Simulation summary

1. NH2/NH-terminated amorphous Si3N4 (4.3 NH2/nm², 4.3 NH/nm²), reaction N-H* + Ru(EtCp)2 → N-Ru(EtCp)* + EtCpH (Ru(EtCp)2 = bis(ethylcyclopentadienyl)ruthenium) at a full inhibitor layer of acetic acid (bound by AcOH + NH2* → C2H3O2* + NH3; 4.3 per nm²), 1.16 nm² supercell: optB88-vdW//r2SCAN+rVV10 (remark: not checked against measurements; a spectator ligand has slipped on or left its metal; its edge-sharing tetrahedra may be unusually reactive; one patch of a glass that a learned potential made; the slab has a lower form) saddle-point energy relative to the isolated reactants 1.84 eV, activation barrier from the adsorbed state 2.89 eV, transition-state energy difference between the inhibited and uninhibited surfaces (inhibited − uninhibited, each at its best site) 0.55 eV
2. bare Ru(0001), reaction [C6H5N]H* + RuCp2 → [C6H5N]Ru(C5H5)* + CpH (RuCp2 = bis(cyclopentadienyl)ruthenium) at a full inhibitor layer of aniline (bound by aniline → C6H6N* + ½ H2; 1.9 per nm²), 1.57 nm² cell: rev-vdW-DF2//r2SCAN+rVV10 (remark: not checked against measurements) saddle-point energy relative to the isolated reactants 1.73 eV, activation barrier from the adsorbed state 2.49 eV, energy of the adsorbed products relative to the separated reactants 1.01 eV, overall energy change of reaction from isolated reactants to isolated products -0.06 eV
3. amorphous HfO2 with 6.7 OH per nm², reaction O-H* + Hf(MeCp)2Me2 → O-Hf(MeCp)Me2* + MeCpH (Hf(MeCp)2Me2 = dimethylbis(methylcyclopentadienyl)hafnium) at a full inhibitor layer of butanethiol (bound by BuSH + OH* → C4H9S* + H2O; 3.3 per nm²), 1.19 nm² cell: rev-vdW-DF2//r2SCAN+rVV10 (remark: not checked against measurements; a higher saddle may lie on the way; a surface atom is drawn up, over an unknown barrier; an unconfirmed saddle; one patch of a glass that a learned potential made) saddle-point energy relative to the isolated reactants 2.28 eV, activation barrier from the adsorbed state 3.01 eV, transition-state energy difference between the inhibited and uninhibited surfaces (inhibited − uninhibited, each at its best site) 2.15 eV
4. OH-terminated amorphous Al2O3 (7.2 OH nm⁻²), reaction O-H* + MoCp2H2 → O-MoH2(C5H5)* + CpH (MoCp2H2 = bis(cyclopentadienyl)dihydridomolybdenum) at a full inhibitor layer of aniline (bound by aniline + OH* → C6H6N* + H2O; 4.5 per nm²), less one molecule per cell,, 1.11 nm² supercell: rev-vdW-DF2//r2SCAN+rVV10 (remark: not checked against measurements; from a constrained structure, not a true saddle; one patch of a glass that a learned potential made; the slab has a lower form) saddle-point energy relative to the isolated reactants 5.59 eV, activation barrier from the adsorbed state 6.17 eV, transition-state energy difference between the inhibited and uninhibited surfaces (inhibited − uninhibited, each at its best site) 4.95 eV
5. Cu (111), bare, reaction RuO4 → RuO3* + O* at a full inhibitor layer of pyridine (bound by pyridine → C5H4N* + ½ H2; 4.7 per nm²), less one molecule per cell,, 1.48 nm² supercell: r2SCAN+rVV10 (remark: not checked against measurements) saddle-point energy relative to the isolated reactants -3.29 eV, activation barrier from the adsorbed state 0.34 eV, transition-state energy difference between the inhibited and uninhibited surfaces (inhibited − uninhibited, each at its best site) -0.48 eV, energy of the adsorbed products relative to the separated reactants -3.50 eV
6. bare Mo(110), reaction Mo(MeCp)(CO)2(NO) → O* + C8H7MoNO2* (Mo(MeCp)(CO)2(NO) = dicarbonyl(methylcyclopentadienyl)(nitrosyl)molybdenum) at a full inhibitor layer of acetylacetone (enol) (bound by Hacac → C5H7O2* + ½ H2; 3.3 per nm²), 1.54 nm² cell: r2SCAN+rVV10 (remark: not checked against measurements; a higher saddle may lie on the way; the inhibitors move aside, over an unknown barrier) saddle-point energy relative to the isolated reactants 1.47 eV, activation barrier from the adsorbed state 2.12 eV, transition-state energy difference between the inhibited and uninhibited surfaces (inhibited − uninhibited, each at its best site) 8.25 eV
7. methylated amorphous SiO2 as a model for SiOCH, with 2.8 Si–CH3 nm⁻² and 1.4 OH nm⁻², reaction O-H* + RuCp2 → O-Ru(C5H5)* + CpH (RuCp2 = bis(cyclopentadienyl)ruthenium) at a full inhibitor layer of bis(dimethylamino)dimethylsilane (bound by SiMe2(NMe2)2 + H* → SiC4H12N* + C2H7N; 0.7 per nm²), 1.45 nm² supercell: rev-vdW-DF2//r2SCAN+rVV10 (remark: not checked against measurements; one patch of a glass that a learned potential made; the slab may have a lower form) saddle-point energy relative to the isolated reactants 1.90 eV, activation barrier from the adsorbed state 2.47 eV, transition-state energy difference between the inhibited and uninhibited surfaces (inhibited − uninhibited, each at its best site) 0.53 eV, energy of the adsorbed products relative to the separated reactants 1.06 eV, overall energy change of reaction from isolated reactants to isolated products 2.60 eV
8. bare TiN(100), reaction RuO4 → RuO3* + O* at a full inhibitor layer of 1,3-dimethylimidazol-2-ylidene (bound by IMe → C5H7N2* + ½ H2; 3.4 per nm²), 1.78 nm² cell: optB88-vdW//r2SCAN+rVV10 (remark: not checked against measurements; from a constrained structure, not a true saddle; its electronic state is in doubt; other bonds change too) saddle-point energy relative to the isolated reactants -4.97 eV, transition-state energy difference between the inhibited and uninhibited surfaces (inhibited − uninhibited, each at its best site) 1.10 eV
9. amorphous SrTiO3, reaction Sr-O + H2O → Sr-OH + H-O of one molecule with one Sr-O bond, at one 2.63 Å bond picked for a low transition state, with the attacked Sr bonded to 7 O, and the leaving O to 1 Ti and 3 Sr at angles of 90°, 118° and 145° to the bond: PBE0-D3(BJ) on r2SCAN+rVV10 geometries (remark: barely checked against measurements; a learned potential made the glass; other bonds change too; probably about 0.2 eV too low, to judge by coupled cluster on molecules; the search is unsure in glasses with a metal; the attacked bond doesn't fully break) TS energy (relative to the isolated molecule and bare glass) -1.02 eV
10. W (110), bare, reaction [Cl]* + Hf(NMe2)4 → NMe2* + [Cl]Hf(NMe2)3 (Hf(NMe2)4 = tetrakis(dimethylamido)hafnium) at a full inhibitor layer of chlorotrimethylsilane (bound by SiMe3Cl → SiC3H9* + Cl*; 2.0 per nm²), 1.48 nm² supercell: rev-vdW-DF2//r2SCAN+rVV10 (remark: not checked against measurements; from a constrained structure, not a true saddle) saddle-point energy relative to the isolated reactants 0.60 eV, activation barrier from the adsorbed state 1.43 eV
11. low-k organosilicate glass (SiCOH) with a 1:3 CH3:Si ratio (Si30C10O55H30 supercell), reaction Si-CH3 + HCl → Si-Cl + CH4 of one molecule with one Si-CH3 bond, scissile bond of 1.84 Å chosen to give a low-energy transition structure, attacked Si center bearing 3 O and 1 C, departing C bearing 3 H and 1 Si, angled 111°, 111° and 111° from that bond: PBE0-D3(BJ) on r2SCAN+rVV10 geometries (remark: barely checked against measurements; the glass is a bond-switching model; probably about 0.2 eV too low, to judge by coupled cluster on molecules) TS energy (relative to the isolated molecule and bare glass) 1.59 eV, E_TS − E(lowest state of the molecule beside the bond) 2.02 eV
12. amorphous SiO2 (OH/Si = 1/6, modeled as Si36O75H6), reaction Si-OH + H2O → Si-OH + H2O of one molecule with one Si-OH bond, local geometry of one 1.62 Å bond selected for an energetically low transition state: target Si linked to 4 O, outgoing O to 1 H and 1 Si at 114° relative to the reacting bond: rev-vdW-DF2 on r2SCAN+rVV10 geometries (remark: barely checked against measurements; the glass is a bond-switching model; probably about 0.2 eV too low, to judge by coupled cluster on molecules; the highest of 2 saddles) TS energy (relative to the isolated molecule and bare glass) 0.61 eV, E_TS − E(lowest state of the molecule beside the bond) 1.42 eV
13. phosphosilicate glass with one P to eight Si (modelled as Si32P4O74), reaction P-O + H2O → P-OH + H-O of one molecule with one P-O bond, at one 1.58 Å bond picked for a low transition state and for a low product, with the attacked P bonded to 4 O, and the leaving O to 1 P and 1 Si at an angle of 147° to the bond: r2SCAN+rVV10 (remark: barely checked against measurements; the glass is a bond-switching model; probably about 0.2 eV too low, to judge by coupled cluster on molecules; the highest of 2 saddles; the H passes by way of another atom; a higher saddle may lie on the way) TS energy (relative to the isolated molecule and bare glass) 0.69 eV, E_TS − E(lowest state of the molecule beside the bond) 1.27 eV
14. hydrogenated amorphous silicon nitride (a-SiN:H, 20 at.% H, Si44N62H26 supercell), reaction Si-H + H2O → Si-OH + H2 of one molecule with one Si-H bond, single representative site, d(Si–H) = 1.47 Å, attacked Si coordination: 1 H + 3 N, leaving H coordination: 1 Si: r2SCAN+rVV10 (remark: barely checked against measurements; the glass is a bond-switching model; probably about 0.2 eV too low, to judge by coupled cluster on molecules) TS energy (relative to the isolated molecule and bare glass) 1.45 eV, E_TS − E(lowest state of the molecule beside the bond) 2.27 eV
15. OH-terminated amorphous TiO2 (4.1 OH nm⁻²), reaction Ru(acac)3 → Ru(acac)2* + acac* (Ru(acac)3 = tris(acetylacetonato)ruthenium), 1.46 nm² supercell: r2SCAN+rVV10 (remark: this method missed its lab check on barriers; one patch of a glass that a learned potential made) saddle-point energy relative to the isolated reactants -0.06 eV
16. Si40C44H60 model of a-SiC:H at 42 at% H, reaction Si-CH3 + HCl → Si-Cl + CH4 of one molecule with one Si-CH3 bond, at one 1.87 Å bond picked for a low transition state, with the attacked Si bonded to 1 H and 3 C, and the leaving C to 3 H and 1 Si at angles of 107°, 112° and 114° to the bond: rev-vdW-DF2 on r2SCAN+rVV10 geometries (remark: barely checked against measurements; the glass is a bond-switching model; probably about 0.2 eV too low, to judge by coupled cluster on molecules) TS energy (relative to the isolated molecule and bare glass) 0.86 eV, E_TS − E(lowest state of the molecule beside the bond) 0.86 eV
17. amorphous WO3 with 4.1 OH/nm² (model of the native oxide on W), reaction MoF6 → MoF5* + F*, 1.46 nm² supercell: rev-vdW-DF2//r2SCAN+rVV10 (remark: r2SCAN+rVV10 missed its lab check on barriers; from a constrained structure, not a true saddle; one patch of a glass that a learned potential made) saddle-point energy relative to the isolated reactants -0.53 eV